DFT results

| crystal | system | functional | remark | log10(sr) at 300 °C, with sr the reactive sticking coefficient without blocking by the layer |
|---|---|---|---|---|
| N2H4(a) → NH2NH(a) + H(a) on Ru(0001) precovered with 2.9 trimethylenemethane/nm² | 1.02 nm² cell, tmm: trimethylenemethane | harmonic transition-state theory on RPBE//rev-vdW-DF2 | any barrier to entering the layer is left out | -16.6 |
| reaction Rh(CH2CHCHCH2)(Cp)* → Rh(CH2CHCCH2)(Cp)* + H* on Rh(111) precovered with 7.6 CO per nm² | 1.57 nm² surface supercell | harmonic transition-state theory on optB88-vdW//rev-vdW-DF2 | the same calculation in rev-vdW-DF2 missed its lab check on clean surfaces' barriers; may be too fast, as any rise to the separated fragments isn't counted | 0.0 |
| the reaction Mo(CH2CHCH2)Cp(CO)2* → Mo(CH2CHCH2)(CO)2* + (Cp)* on Mo(321) precovered with 6.6 CO per nm² | 1.67 nm² cell | harmonic transition-state theory on r²SCAN+rVV10//rev-vdW-DF2 | the same calculation in rev-vdW-DF2 missed its lab check on clean surfaces' barriers; the barrier may be far too high, as the path may not begin at the reactant's lowest pose; the path may rise further; any barrier to entering the layer is left out; only an estimate, as no saddle converged; may be too fast, as any rise to the separated fragments isn't counted | 0.0 |
| reaction IrCp(CO)2* → IrCp(CO)* + CO* on Ir(111) precovered with 1.2 (Cp) per nm² | 1.61 nm² surface supercell | harmonic transition-state theory on RPBE//rev-vdW-DF2 | may be too fast, as any rise to the separated fragments isn't counted | -0.6 |